When Sb_Al in B2 RuAl (x_Sb = 25%) is calculated with r²SCAN+SOC, the electronic DOS in a window of about ±0.4 eV centered on the Fermi energy is 0.442 states/eV per atom.